compound & system & method & remark & isotopic shift in harmonic frequency on replacing ¹⁴N with ¹⁵N at a site 2.19 Å from the defect's Li [cm-1] \\
\hline
GaN & Li-Mn pair (Li$_\text{Ga}$–Mn$_\text{Ga}$), charge -1, Cs symmetry, local vibrational mode: the 6th highest of 7, mostly of atoms other than the defect's Li, in a phonon gap & DFT (r2SCAN) & its lab check passed, but had no case like this & -9.0 \\